Within PBEsol, the (11-20) surface of Y2LuScO6 [P-6m2] (5.4 Å film) is found to have a surface energy of 1.39 J/m2.